Calculated properties

Crystal  Symmetry  Case  Method  Remark  Isotropic ⁶⁹Ga hyperfine coupling a [MHz]  Axial ⁶⁹Ga hyperfine coupling b (A∥ = a + 2b) [MHz]
wurtzite GaN  P63mc  Ge on Ga's site next to a vacancy of N, charge +1, spin 1/2, about C3v symmetry, nucleus: Ga with 4 N at 1.94 to 1.97 Å, 3.18 Å from the atom with the most spin, mean of 6 alike  PBEsol on HSE06 geometries  the isotropic part lacks core polarization  -8.30  -0.34